DFT results

[r2SCAN+rVV10] POCl2F in Pnma: calculated density = 2.14 g/cm^3, atomization energy per atom = 3.70 eV/atom
[r²SCAN] ordered GaAs0.75P0.25 in P-43m: calculated density = 5.02 g/cm^3, decomposition energy ΔE_d (compound minus competing phases) = 5 meV/atom, atomization energy per atom = 3.39 eV/atom
[r²SCAN] tetragonal perovskite KNbO3: calculated density = 4.60 g/cm^3, decomposition energy ΔE_d (compound minus competing phases) = -93 meV/atom, atomization energy per atom = 5.94 eV/atom [lab value: KNbO3 (orthorhombic, Amm2): density 4.617 g/cm³]
[r²SCAN] zinc blende BeTe: calculated density = 5.01 g/cm^3, decomposition energy ΔE_d (compound minus competing phases) = -465 meV/atom, atomization energy per atom = 3.50 eV/atom [lab value: density 5.09 g/cm³ (zincblende, calculated density), cohesive energy 661 kJ/mol, or 3.43 eV per atom (heats of formation)]
[r2SCAN+rVV10] PSCl2F in Pnma: calculated density = 1.99 g/cm^3, atomization energy per atom = 3.23 eV/atom